DFT results

Q: What does PBEsol ΔSCF on r²SCAN+rVV10 geometries give for an O atom (in CH2O; bonded to C, and to Si of the surface) of reacted HCHO (inserted into a surface Si-O bond) on amorphous SiO2 with 4.1 OH per nm² (coverage 0.69 per nm²) (remark: its lab check passed, but had no case like this; one small patch, and a learned potential made the glass; the surface is metastable, as it has a lower form; other products may be lower)?
A: The core-level O 1s binding energy (from the vacuum level of the adsorbate-free surface, calibrated to one measured line) is 538.48 eV and the core-level O 1s binding-energy shift (relative to the substrate's own line) is 0.32 eV.

Task: estimate the HSE06 ΔSCF on r²SCAN+rVV10 geometries result for a surface O atom (bonded to Hf, and to Hf of the adsorbate; level with the adsorbate-free surface's top heavy atom) beside the adsorbed product of the step O-H* + (O)2Hf(NEtMe)2* → (O)3Hf(NEtMe)* + HNEtMe (earlier: Hf(NEtMe)4 binds at O-H and loses NEtMe as HNEtMe, then the grafted group loses NEtMe as HNEtMe to another O-H) on hydroxylated monoclinic HfO2(-111), with 2.3 terminal OH and 2.3 bridging OH per nm² (coverage 0.76 per nm²) (remark: its lab check passed, but had no case like this; the product may have lower forms).
Answer: core-level O 1s binding energy (from the vacuum level of the adsorbate-free surface, calibrated to one measured line) 534.81 eV and core-level O 1s binding-energy shift (relative to the substrate's own line) -0.38 eV